{"formula": "a-InGaZnO4 at a low density of 4.75 g/cm³", "case": "O atom (bonded to 2 In and 1 Ga; 3.37 Å from the defect) at interstitial H (charge +1; as a hydroxyl; nearest metals In at 2.8 Å, In at 2.8 Å, Ga at 2.8 Å, In at 2.9 Å and Ga at 2.9 Å)", "xc": "DFT-r2SCAN", "remark": "not checked against measurements; a learned potential made the glass; without the cell's charged background, about 0.2 eV higher per unit of positive charge; with the core hole its sign may differ", "initial-state O 1s core-level shift (CLS) from the mean O binding energy in the defect-free film [eV]": -0.39, "initial-state oxygen 1s core-electron binding energy minus that of the same atom without the defect [eV]": 0.16}